DFT results

Ga-alloyed Cu(111), with a top-layer Ga fraction of 0.25; r2SCAN+rVV10 (remark: the added element's arrangement is assumed); d-band centre of top-layer Cu relative to the Fermi level: -2.80 eV